At the r2SCAN meta-GGA level, Sr4Dy2NiAl2O11 (space group C2/m) shows a fully quasi-harmonic mean linear thermal expansivity at T = 300 K computed with r2SCAN of 11.3 ppm/K, a fraction of the positive contribution to thermal expansion canceled by modes with negative Grüneisen parameters at 300 K (r2SCAN) of 0.00 %, a lowest linear thermal expansion coefficient in any direction at 300 K (r2SCAN) of 9.0 ppm/K and a maximum coefficient of linear thermal expansion in any direction at 300 K (r2SCAN) of 12.0 ppm/K.